[DFT-r2SCAN] Cd2Sn2PSb3 (C2), +2.4% biaxial strain in the (001) plane: longest distance from Sn to its first shell of neighbours = 2.852 Å, strain normal to the (001) plane = -2.194 %
[DFT-r2SCAN] Cd4SnSiO8 (P2/m), at 6 GPa: longest distance from Sn to its first shell of neighbours = 2.062 Å, change in volume = -3.350 %
[DFT-r2SCAN] Sn2Pb2SeTe3 (Cmmm): longest distance from Sn to its first shell of neighbours = 3.252 Å
[DFT-r2SCAN] Y3Co2Sn3 (C2/m), -0.75% biaxial strain in the (001) plane: longest distance from Sn to its first shell of neighbours = 3.468 Å, strain normal to the (001) plane = 0.552 %
[DFT-r2SCAN] Sn3Si (Imm2): longest distance from Sn to its first shell of neighbours = 2.856 Å
[DFT-r2SCAN] η-AuSn4 (Ccce), +2% biaxial strain in the (001) plane: longest distance from Sn to its first shell of neighbours = 3.105 Å, strain normal to the (001) plane = -1.911 %
[DFT-HSE06] La4SnPbO10 (P2/m), +3% uniaxial strain along [010]: longest distance from Sn to its first shell of neighbours = 2.193 Å, mean transverse strain = -1.017 %
[DFT-r2SCAN] Sn4SSe3 (C2/m), -1.6% uniaxial strain along [001]: longest distance from Sn to its first shell of neighbours = 3.006 Å, mean transverse strain = 0.500 %
[DFT-r2SCAN] epsilon-Cu3Sn (Pmmn): longest distance from Sn to its first shell of neighbours = 2.766 Å
[DFT-HSE06] beta-SnS (Cmcm), +3% biaxial strain in the (001) plane: longest distance from Sn to its first shell of neighbours = 2.925 Å, strain normal to the (001) plane = -1.452 %
[r2SCAN+rVV10] SnGeSe2 (Pmn21), +0.5% uniaxial strain along [100]: longest distance from Sn to its first shell of neighbours = 2.761 Å, mean transverse strain = -0.200 %
[DFT-HSE06] Sn4Ge4SeSTe6 (Pm), +2% biaxial strain in the (001) plane: longest distance from Sn to its first shell of neighbours = 3.333 Å, strain normal to the (001) plane = -4.663 %
[DFT-r2SCAN] Sn5STe4 (Imm2), +1.5% biaxial strain in the (100) plane: longest distance from Sn to its first shell of neighbours = 3.726 Å, strain normal to the (100) plane = -0.840 %
[DFT-HSE06] Sn3Pb3STe5 (Cm), -1.6% biaxial strain in the (001) plane: longest distance from Sn to its first shell of neighbours = 3.677 Å, strain normal to the (001) plane = 0.998 %
[DFT-HSE06] Pb2ZrSnO6 (Pmm2), +1% biaxial strain in the (001) plane: longest distance from Sn to its first shell of neighbours = 2.108 Å, strain normal to the (001) plane = -0.800 %
[DFT-r2SCAN] Pd4Cu3Sn2 (C2/m), +2% biaxial strain in the (100) plane: longest distance from Sn to its first shell of neighbours = 2.978 Å, strain normal to the (100) plane = -1.588 %
[DFT-r2SCAN] Cu5Sn (Cmmm): longest distance from Sn to its first shell of neighbours = 2.700 Å
[DFT-r2SCAN] Rh7Sn3 (C2/m), +3% uniaxial strain along [010]: longest distance from Sn to its first shell of neighbours = 3.268 Å, mean transverse strain = -1.075 %
[DFT-r2SCAN] Cu2HgSnS2Se2 (P1), at 4 GPa: longest distance from Sn to its first shell of neighbours = 2.553 Å, change in volume = -5.349 %
[r2SCAN+rVV10] SnBr2 (tin(II) bromide) (Pnma), -1.5% uniaxial strain along [001]: longest distance from Sn to its first shell of neighbours = 3.788 Å, mean transverse strain = 0.541 %
[DFT-r2SCAN] AgCuSnTe3 (P21/m), +1.6% uniaxial strain along [100]: longest distance from Sn to its first shell of neighbours = 3.087 Å, mean transverse strain = -0.311 %
[DFT-r2SCAN] SnSi2 (Pmna), +1% uniaxial strain along [010]: longest distance from Sn to its first shell of neighbours = 2.815 Å, mean transverse strain = -0.295 %
[DFT-r2SCAN] Cu5Au5Sn2 (P2), at 2.5 GPa: longest distance from Sn to its first shell of neighbours = 2.949 Å, change in volume = -1.806 %
[DFT-HSE06] Sn2Te3 (P1), +0.5% biaxial strain in the (001) plane: longest distance from Sn to its first shell of neighbours = 3.801 Å, strain normal to the (001) plane = -0.182 %
[r2SCAN+rVV10] TaSn2PtS8 (P2/m), +0.5% biaxial strain in the (001) plane: longest distance from Sn to its first shell of neighbours = 2.560 Å, strain normal to the (001) plane = -0.437 %
[DFT-r2SCAN] Sn2Si4C3Ge3 (Pmm2), +1% biaxial strain in the (010) plane: longest distance from Sn to its first shell of neighbours = 2.274 Å, strain normal to the (010) plane = -0.514 %
[r2SCAN+rVV10] Pb2SnS3 (Amm2), -1.5% uniaxial strain along [001]: longest distance from Sn to its first shell of neighbours = 2.523 Å, mean transverse strain = 0.159 %
[DFT-r2SCAN] SnGe5Se12 (C2), -1% uniaxial strain along [100]: longest distance from Sn to its first shell of neighbours = 2.563 Å
[DFT-r2SCAN] Sn3S (Pmm2), +2% biaxial strain in the (001) plane: longest distance from Sn to its first shell of neighbours = 3.104 Å, strain normal to the (001) plane = -1.525 %
[DFT-r2SCAN] Hf4ZrSnN8 (Amm2), +1.2% uniaxial strain along [010]: longest distance from Sn to its first shell of neighbours = 2.391 Å, mean transverse strain = -0.190 %
[rev-vdW-DF2] Pb3SnS4 (Pmm2), +1.2% uniaxial strain along [010]: longest distance from Sn to its first shell of neighbours = 3.241 Å, mean transverse strain = -0.348 %